First-principles data

| Crystal | Symmetry | Method | Formation energy [eV/atom] | measured |
|---|---|---|---|---|
| bismuth trioxide | P2_1/m | r2SCAN+rVV10 | -1.2 | Bi2O3 (P21/c): formation enthalpy = -137.8 kcal/mol |